| Formula | Space group | Case | Functional | Remark | Result |
|---|---|---|---|---|---|
| TiCr₂S₆ | C2/m, monoclinic | - | PBEsol+DMFT | - | largest long-lived d-shell local moment in the paramagnetic state 2.536 μB; largest instantaneous d-shell moment m_inst 2.934 μB |
| Si₇C | Pm, monoclinic | at 2.5 gigapascals | r2SCAN meta-GGA | - | unit-cell parameter a 5.995 Å; b-axis lattice constant 3.592 Å; lattice constant c 6.288 Å; ρ 2.558 g/cc; nearest-neighbor distance averaged over all atoms 2.122 Å; minimum first-shell coordination distance d_min of C 1.931 Å |
| NiRuCu₃ | Imm2, orthorhombic | - | r2SCAN+rVV10 | - | N(E) within ~0.2 eV of E_F 0.859 states/eV per atom |
| Sn2ZrS3Te3 | P3m1 | -0.8% uniaxial strain along [11-20] | mTASK | - | N(E) within ~0.2 eV of E_F 0.147 states/eV per atom |
| La₃Rh₂CdGa₂ | Amm2, orthorhombic | - | DFT-LDA | - | formation energy per atom -0.60 eV atom⁻¹ |
| Mg₄TiSnO₈ | P1̄, triclinic | - | rigid-ion Morse (force field) | - | mean atomic volume 12.3 Å3/atom |
| MnFeCoNi | R3m, rhombohedral | +4.5% (0001) biaxial strain, out-of-plane dimension fixed | optPBE-vdW | - | N(E) within ~0.2 eV of E_F 1.454 states/eV per atom; average band velocity magnitude at E_F 2.361 10⁵ m/s; electron spin polarization in an energy window around E_F -18.70 %; largest local spin magnetic moment μ_spin 2.431 μB |
| V₅Te₄ | I4/m, tetragonal | at 3 gigapascals | r2SCAN meta-GGA | doubtful | magnetic moment 0.93 μB/atom |
| InGa₂Al₃P₆ | R3, rhombohedral | - | r2SCAN meta-GGA | - | conduction-band effective mass 0.31 m_0 |
| MnCo₄Ga₃ | Pmmm, orthorhombic | (100) biaxial strain, ε = +1.6% | DFT (PBEsol) | doubtful | E(ε) − E(0) 3.505 meV per atom |
| SnGe | Amm2, orthorhombic | -1% uniaxial strain parallel to [100] | GFN1-xTB (tight binding) | - | mean atomic volume 20.0 Å3/atom |
| La₂CuP₂O | C2/m, monoclinic | -1.5% (001) biaxial strain, out-of-plane dimension fixed | r2SCAN meta-GGA | - | N(E) within ~0.4 eV of E_F 0.102 states/eV per atom; E(ε) − E(0) 7.712 meV per atom; avg. in-plane stress (+ = tension) -4.068 GPa |
| B₂AsBi | R3m, rhombohedral | -1% uniaxial strain parallel to [112̄0] | r2SCAN meta-GGA | - | computed minimum direct band gap 0.271 eV |
| In₃Ga₅Sb₅As₃ | Pmm2, orthorhombic | (100) biaxial strain, ε = +1% | r2SCAN meta-GGA | - | E(ε) − E(0) 1.896 meV per atom; avg. in-plane stress (+ = tension) 1.113 GPa |
| UFeAs₂ | P4/nmm, tetragonal | - | DFT (PBEsol) | - | unit-cell parameter a 3.929 Å; lattice constant c 8.596 Å; ρ 11.10 g/cc; nearest-neighbor distance averaged over all atoms 2.605 Å; minimum first-shell coordination distance d_min of As 2.387 Å; d_max from As to its first coordination shell 2.958 Å |
| Sn₅SiC₄ | Cm, monoclinic | at 16 gigapascals | DFT (PBEsol) | - | mean atomic volume 14.8 Å3/atom |
| Cd6S2Se3Te | Pm | -1.6% uniaxial strain along [001] | r2SCAN meta-GGA | - | conduction-band effective mass 0.11 m_0 |
| MgYCu2 | Fm-3m | - | r2SCAN meta-GGA | - | N(E) within ~0.2 eV of E_F 0.737 states/eV per atom; average band velocity magnitude at E_F 4.854 10⁵ m/s; arithmetic mean of the Voigt and Reuss shear moduli 22.72 GPa; VRH Young's modulus 61.91 GPa; elastic modulus C11 109.0 GPa; elastic modulus C12 58.09 GPa |
| CaRhPdGe2 | I-4m2 | - | DFT-LDA | - | N(E) within ~0.2 eV of E_F 0.574 states/eV per atom |
| NiIrGe2 | P21/c | -0.75% biaxial strain in the (001) plane | r2SCAN meta-GGA | - | d_max from Ge to its first coordination shell 2.960 Å; strain perpendicular to the (001) plane 0.646 % |
| Mg₂WMo | P4mm, tetragonal | - | DFT (PBEsol) | - | N(E) within ~0.2 eV of E_F 0.720 states/eV per atom; average band velocity magnitude at E_F 3.501 10⁵ m/s |
| alpha-cristobalite germanium dioxide | P4₁2₁2, tetragonal | -1.6% uniaxial strain parallel to [110] | r2SCAN meta-GGA | - | conduction-band effective mass 0.44 m_0 |
| Ni₅Cu | P6̄m2, hexagonal | - | r2SCAN meta-GGA | - | N(E) within ~0.2 eV of E_F 1.222 states/eV per atom; electron spin polarization in an energy window around E_F -75.98 %; arithmetic mean of the Voigt and Reuss shear moduli 83.15 GPa; VRH Young's modulus 218.3 GPa; elastic modulus C11 329.7 GPa; elastic modulus C12 142.2 GPa |
| CrNiSi | Pnma, orthorhombic | +−+− spin arrangement | DFT-LDA | - | largest local spin magnetic moment μ_spin 0.768 μB |